| Crystal | Symmetry | System | Method | Result |
|---|---|---|---|---|
| tetragonal MgFe2Pd9 | P4/mmm | - | DFT (r2SCAN) | density of states within about 0.4 eV of the Fermi level 0.700 states/eV per atom; spin polarisation near the Fermi level -27.56 %; largest spin moment on one atom 3.556 μB |
| monoclinic TaNb2Co2Al7 | Cm | -1.5% uniaxial strain along [010] | rMS-RPBEl | density of states within about 0.4 eV of the Fermi level 0.628 states/eV per atom |
| HfZr2PdNi3Sb4 | Pm | -0.8% biaxial strain in the (001) plane | DFT-PBEsol | density of states within about 0.4 eV of the Fermi level 0.494 states/eV per atom; energy relative to the unstrained cell 1.323 meV/atom; mean in-plane stress, positive in tension -1.384 GPa |
| tetragonal K2ZrTaN6 | P4/mmm | P4/mmm order with 67% unlike pairs | r2SCAN+SOC | density of states within about 0.4 eV of the Fermi level 1.003 states/eV per atom; energy relative to the Fm-3m order 11.39 meV/atom |
| orthorhombic SrNiIn | Pnma | on the lattice of SrPtIn | DFT (LDA) | density of states within about 0.4 eV of the Fermi level 0.697 states/eV per atom |
| Ge4Si5C3 | P3m1 | +0.8% biaxial strain in the (0001) plane | DFT (LDA) | density of states within about 0.4 eV of the Fermi level 0.123 states/eV per atom |
| orthorhombic YSc3Pd8Cu4 | Immm | +1.5% uniaxial strain along [001] | vdW-DF3-opt2 | density of states within about 0.4 eV of the Fermi level 0.320 states/eV per atom |
| tetragonal Ta5Si3 | I4/mcm | on the lattice of Pu5Si3 | DFT (LDA) | density of states within about 0.4 eV of the Fermi level 0.664 states/eV per atom |